| compound | case | theory | remark | surface preparation energy (distortion to the adsorption geometry) [eV] | molecular deformation energy on adsorption [eV] | interaction energy of the deformed adsorbate and surface [eV] | change in nonlocal dispersion energy on adsorption [eV] |
|---|---|---|---|---|---|---|---|
| SiMe4 adsorbed on dried amorphous SiO2, with strained, exposed Si and 1.4 free OH per nm² | non-dissociative adsorption, θ = 0.69 nm⁻² | r2SCAN+rVV10 | one small patch, and a learned potential made the glass; the surface is metastable, as it has a lower form | 0.01 | 0.02 | -0.50 | -0.40 |